Simulation summary

According to r²SCAN, Mg$_3$SbBi in P3m1, #156 ((0001) biaxial strain, ε = +0.8%) has a volume of 27.3 Å³/atom.